Task: estimate the r²SCAN+rVV10 with HSE06 band edges result for Cr_Ti in 1T-TiS₂ (at the defect's most favorable μ limit) (remark: further charges may be stable).
Answer: formation energy with Fermi level in mid gap 0.10 eV

Task: estimate the r²SCAN+rVV10 with HSE06 band edges result for Sr on Ag's site in Ag2Al2TeSe3 (C2) (in the growth that favours it most).
Answer: formation energy with Fermi level in mid gap 1.42 eV